Simulation summary

At the harmonic transition-state theory on optB88-vdW//rev-vdW-DF2 level, the bond scission of adsorbed CH$_3$CH$_2$OH that gives CH$_2$CH$_2$OH* and H* on ruthenium (0001) (remark: the same calculation in rev-vdW-DF2 missed its lab check on barriers) shows a decadic logarithm of the forward rate coefficient in s⁻¹ at 200 °C of 5.8, a decadic logarithm of the forward rate coefficient in s⁻¹ at 300 °C of 6.9, a decadic logarithm of the forward rate coefficient in s⁻¹ at 400 °C of 7.7, a log10(k$_{rev}$/s⁻¹) at 300 °C, per site at unit coverages of 6.1 and a log10 of the reactive sticking coefficient at 300 °C of -2.1.